crystal, system, theory, remark, "silicon partial atomic charge (IAO scheme, ground state) [e]"
SiO2 on Si(001), Si atom (bonded to 1 F at 1.58 Å and 3 O at 1.60 to 1.62 Å; bonded to the added F; 3.2 Å into the amorphous SiO2 from the interface) at a Si dangling bond (backed by three O) with added F (charge 0; 2.9 Å into the amorphous SiO2 from the interface) in a stack, HSE06 hybrid DFT, one small model of the interface, 1.90